AgCu2PSe4 (space group I-42m) was studied in r2SCAN meta-GGA, where its root mean square atomic displacement (Se, ∥ c, 298 K) equals 0.127 Å and its square root of the mean-square displacement (MSD) of Se along an axis normal to c at 298 K equals 0.112 Å.